LaAu2ScO4 (#12) was studied in SevenNet-l3i5 (machine-learned potential), where its atomic volume equals 17 Å³/atom.
RuIrNi2Al4 (#25) ((001) biaxial strain, ε = +0.75%) was studied in GGA-PBEsol, where its elastic strain energy equals 1.667 meV per atom and its average in-plane stress (tensile positive) equals 2.793 GPa.